Within r2SCAN + transition-state theory, oxygen vacancy occupied by two hydrogen atoms in low-density amorphous InGaZnO4 (5.24 g/cm³) (mean value over the sites) (remark: a learned potential made the glass; not checked against measurements) is found to have a log10 of the lowest-barrier hop's rate per second (charge 0, from two H on metals to H2, at 100 °C) of -3.9, a log10 of the lowest-barrier hop's rate per second (charge 0, from two H on metals to H2, at 250 °C) of 0.9 and a log10 of the lowest-barrier hop's rate per second (charge 0, from two H on metals to H2, at 400 °C) of 3.7.